At the ωB97M-V//ωB97X-D3(BJ) level, the removal of one chlorine atom from an isolated CoHCl₂ molecule to leave CoHCl (remark: not checked against measurements) shows a bond dissociation energy at 0 K of 2.64 eV.